Simulation summary

Co2Pd2SiGe in P3m1, -0.75% [0001] uniaxial strain / DFT (PBEsol) / lattice constant a 4.017 Å / lattice constant c 5.457 Å / density 9.392 g/cm³ / mean distance to the nearest neighbour 2.390 Å / shortest distance from Si to its first shell of neighbours 2.320 Å / longest distance from Si to its first shell of neighbours 2.320 Å
Cd2Sn2S3Te in Pmmm, P = 1 GPa / DFT (PBE) / lattice constant a 4.061 Å / lattice constant b 5.913 Å / lattice constant c 8.125 Å / density 5.840 g/cm³ / mean distance to the nearest neighbour 2.836 Å / shortest distance from Te to its first shell of neighbours 2.957 Å
KYTi2O6 in Amm2 / DFT (PBEsol) / lattice constant a 7.684 Å / lattice constant b 5.462 Å / lattice constant c 5.541 Å / density 4.567 g/cm³ / mean distance to the nearest neighbour 2.007 Å
HfZrTi2W8 in P3m1, +1.2% biaxial strain in the (0001) plane / DFT (PBE) / lattice constant a 5.447 Å / lattice constant c 8.523 Å / density 13.92 g/cm³ / mean distance to the nearest neighbour 2.783 Å / shortest distance from Hf to its first shell of neighbours 3.114 Å / longest distance from Hf to its first shell of neighbours 3.323 Å
CuAgAl2Se4 in I-4 / DFT (PBEsol) / lattice constant a 5.722 Å / lattice constant c 11.11 Å / density 4.944 g/cm³ / mean distance to the nearest neighbour 2.431 Å / shortest distance from Cu to its first shell of neighbours 2.414 Å / longest distance from Cu to its first shell of neighbours 2.414 Å
Ba3MnPtO6 in R-3c / PBE+U / lattice constant a 10.21 Å / lattice constant c 11.70 Å
NiAs-type chromium(II) telluride, ε_biax = -1.2% in the (11-20) plane / DFT (PBEsol) / lattice constant a 4.001 Å / lattice constant c 5.857 Å / density 7.283 g/cm³ / mean distance to the nearest neighbour 2.735 Å / shortest distance from Cr to its first shell of neighbours 2.735 Å / longest distance from Cr to its first shell of neighbours 2.928 Å [expt.: unstrained CrTe (NiAs type, P63/mmc): a = 3.989, c = 6.223 Å]
Sc4InN5 in Immm, ε_biax = +1.5% in the (001) plane / DFT (r2SCAN) / lattice constant a 3.267 Å / lattice constant b 4.612 Å / lattice constant c 15.91 Å / density 5.052 g/cm³ / mean distance to the nearest neighbour 2.256 Å / shortest distance from N to its first shell of neighbours 2.229 Å
ScIn2GaN4 in Cmmm / DFT (PBE) / lattice constant a 6.447 Å / lattice constant b 12.91 Å / lattice constant c 4.595 Å / density 6.954 g/cm³ / mean distance to the nearest neighbour 2.231 Å / shortest distance from N to its first shell of neighbours 2.146 Å
Mn2Rh7Cu19 in P4/mmm / DFT (PBE) / lattice constant a 3.690 Å / lattice constant c 26.23 Å
InGaSbAs in R3m / DFT (PBE) / lattice constant a 4.385 Å / lattice constant c 21.67 Å / density 5.264 g/cm³ / mean distance to the nearest neighbour 2.654 Å
Nb2AsP in Cc, +1.6% biaxial strain in the (001) plane / DFT (r2SCAN) / lattice constant a 9.763 Å / lattice constant b 9.763 Å / lattice constant c 6.209 Å / density 7.119 g/cm³ / mean distance to the nearest neighbour 2.570 Å / shortest distance from Nb to its first shell of neighbours 2.549 Å
Ruddlesden-Popper dibarium stannate in I4/mmm, ε_biax = +1.5% in the (001) plane / DFT (PBEsol) / lattice constant a 4.226 Å / lattice constant c 13.14 Å / density 6.475 g/cm³ / mean distance to the nearest neighbour 2.231 Å / shortest distance from O to its first shell of neighbours 2.057 Å / longest distance from O to its first shell of neighbours 2.113 Å [expt.: Ba2SnO4 (I4/mmm): density 6.4 g/cm³ (nanostructure, experimental, nanocrystalline powder, hydrostatic in toluene); unstrained Ba2SnO4 (K2MgF4 type, I4/mmm): a = 4.14, c = 13.295 Å]
HfTi5N6 in P-1, -1.2% biaxial strain in the (100) plane / DFT (r2SCAN) / lattice constant a 3.000 Å / lattice constant b 5.996 Å / lattice constant c 6.822 Å / density 7.147 g/cm³ / mean distance to the nearest neighbour 2.093 Å / shortest distance from Hf to its first shell of neighbours 2.156 Å
Al2BN3 in P3m1, P = 4 GPa / DFT (r2SCAN) / lattice constant a 2.933 Å / lattice constant c 14.22 Å / density 3.347 g/cm³ / mean distance to the nearest neighbour 1.710 Å / shortest distance from N to its first shell of neighbours 1.511 Å / longest distance from N to its first shell of neighbours 1.881 Å
Ti2NbTa2C5 in R3m, -1.5% uniaxial strain along [0001] / DFT (r2SCAN) / lattice constant a 3.139 Å / lattice constant c 37.67 Å / density 9.465 g/cm³ / mean distance to the nearest neighbour 2.198 Å / shortest distance from C to its first shell of neighbours 2.179 Å / longest distance from C to its first shell of neighbours 2.232 Å